DFT results

1. zinc-blende SiGe in F-43m, Mn on Si's site, an ordered alloy, charge -1, spin 2, about Cs symmetry, nucleus: Si with 4 Ge at 2.37 to 2.41 Å, 3.95 Å from the atom with the most spin, mean of 2 alike: PBEsol on HSE06 geometries (remark: may be spin-contaminated; the isotropic part lacks core polarization) isotropic part of the ²⁹Si hyperfine tensor -6.44 MHz, anisotropic ²⁹Si hyperfine constant b (A∥ = a + 2b) -0.39 MHz
2. 4H-SiC in P63mc, O on C's site next to Si on C's site, 4H polytype, charge 0, on the C site with 4 Si at 1.89 Å: r2SCAN (remark: such values missed their lab check; the frozen core may make Si's shifts 10 to 20% too large) defect-induced change in the 2p binding energy of one silicon atom 1.5 Å from the center of the defect (initial-state model, relative to the perfect crystal) -2.52 eV, defect-induced change in the 2p binding energy of one silicon atom 1.8 Å from the center of the defect (initial-state model, relative to the perfect crystal) -0.70 eV, average change in silicon 2p binding energy from its perfect-crystal value for 2 atoms 2.3 Å from the defect center (initial-state approximation) 0.49 eV, initial-state Si 2p BE shift vs. pristine bulk (one atom at 2.6 Å from the defect center, lower-valued of 2 distinct environments there) -0.57 eV, Si 2p BE(defective) − BE(pristine), initial state only, single atom, higher-valued of 2 kinds of site at 2.6 Å from the defect centre -0.51 eV, defect-induced change in the 2p binding energy of one silicon atom 3.0 Å from the center of the defect (initial-state model, relative to the perfect crystal) 0.08 eV
3. the gas-phase protolysis ScH2Cl + H2 → ScH3 + HCl: PBE0-D3(BJ)//ωB97X-D3(BJ) (remark: the same calculation in ωB97M-V missed its lab check on transition metals' reaction enthalpies) reaction enthalpy ΔHr (298 K) 219.3 kJ mol⁻¹
4. a-In–Ga–Zn–O with cation ratio In:Ga:Zn = 1:2:1, In atom (bonded to 6 O; 3.86 Å from the defect) at an O vacancy (charge 0; the missing O was bonded to 1 In and 2 Zn; nearest metals Zn at 1.6 Å, In at 1.6 Å, Zn at 1.9 Å, Ga at 3.4 Å and Ga at 3.6 Å): LAK on r2SCAN geometries (remark: such values missed their lab check, which had only other elements; a learned potential made the glass) C_Q (e²qQ/h) of ¹¹⁵In -70 MHz
5. Cu(CH3C(O)CHC(CH2)O)(acac) adsorbed on Al/Cu-terminated θ-CuAl2(101), acac: acetylacetonate: rev-vdW-DF2 (remark: some starts fell apart, so it may be short-lived) d(Cu_ads–Al_surf), shortest 2.40 angstrom, shortest Cu-Cu bond length at the adsorbate/surface interface 2.51 angstrom, d(C_ads–Cu_surf), shortest 2.17 angstrom, d(O_ads–Al_surf), shortest 1.84 angstrom, maximum C-C bond length within the adsorbate 1.50 angstrom, longest C–O bond in the adsorbed species 1.32 angstrom
6. polar orthorhombic (Pca21) HfO₂ with Er on 6.25% of the cation sites and compensating vacancies on 1.56% of the O sites, -2% biaxially strained (001) film, disorder represented by a single Hf₃₀Er₂O₆₃ SQS, concerted polarization flip via Pbcm as the oxygens pass between cations from one side of their plane to the other: HSE06 on r2SCAN+rVV10 geometries (remark: not checked against measurements) polarization switching barrier 163.8 meV per formula unit
7. hafnium in P6₃/mmc, no. 194, vacancy-mediated migration of manganese, occupying the Hf lattice site, associated with a missing Hf atom: RPBE on r2SCAN geometries (remark: the same calculation in r2SCAN missed its lab check on differences between solutes) activation energy of diffusion with equilibrium vacancies 3.11 eV, activation energy for diffusion with a frozen-in vacancy concentration 0.86 eV
8. otherwise H-covered GaN(0001), reaction SiH2Cl2(g) + NH2* → NH(SiH2Cl)* + HCl(g) (exchange with a surface group; the molecule's Si atom gives one of its own H atoms to the leaving group, and takes the surface's) at a surface Ga atom, H on three top atoms in four, a neighbouring Ga bears H, 1.05 nm² cell: r2SCAN+rVV10 (remark: the surface rearranged as it relaxed) ZPE contribution to the adsorption energy of the precursor state before reaction 0.03 eV
9. cubic yttrium oxide in Ia3̄, no. 206, hafnium–hafnium defect pair (Hf_{Y}–Hf_{Y}), charge -1, spin 1/2, on the Y site with 6 O at a mean 2.28 Å and the Y site with 6 O at a mean 2.28 Å, about C1 symmetry, nucleus: Hf with 6 O at 2.01 to 2.20 Å, part of the defect, 3.45 Å from the atom with the most spin: PBEsol on HSE06 geometries (remark: hardly checked against measurements for such a metal; the isotropic part lacks core polarization) isotropic hyperfine coupling constant of ¹⁷⁷Hf 4.40 MHz, ¹⁷⁷Hf anisotropic hyperfine parameter b (A∥ = a + 2b) 0.12 MHz
10. hydroxylated (1̄11) surface of monoclinic HfO₂ with 2.3 terminal OH/nm² and 2.3 bridging OH/nm², band of the Hf-O stretch of OH bonded to two Hf (mixed with the bend of OH bonded to two Hf; antisymmetric Hf-O stretch of O bonded to four Hf; the lower in wavenumber of 2 such; one mode per cell) at the reacting site before the step O-H* + O-Hf(OH)3* → (O)2Hf(OH)2* + H2O (earlier: HfCl4 binds at O-H and loses Cl as HCl, then H2O replaces the grafted group's Cl with OH, releasing HCl (three times)), lateral cell size 1.3 nm²: rev-vdW-DF2 (remark: such values missed their lab check in r2SCAN+rVV10; less sure, as it couples to atoms that were held) harmonic vibrational frequency 463 cm⁻¹
11. orthorhombic YF3 in Pnma, C on Y's site, with the pure elements as reservoirs: HSE06 (remark: an unsure finite-size correction; a hybrid suits this metal reservoir poorly; not checked against measurements) formation energy E_f of the defect with charge -5 for a Fermi level at the top of the valence band 50.88 eV
12. amorphous In-Zn oxide (In:Zn = 5:1), In atom (bonded to 5 O; 3.34 Å from the defect) at an O vacancy holding two H (charge +2; as one H on metal and a hydroxyl; the missing O was bonded to 3 In; nearest metals In at 2.0 Å, In at 2.3 Å, In at 2.7 Å, Zn at 2.8 Å and In at 3.5 Å): r2SCAN (remark: not checked against measurements; a learned potential made the glass; without the cell's charged background, about 0.2 eV higher per unit of positive charge; with the core hole its sign may differ) initial-state In 1s core-level binding energy shift relative to the In average in the defect-free film -0.07 eV, initial-state In 1s core-level shift (CLS) from the same atom's binding energy in the pristine structure 0.15 eV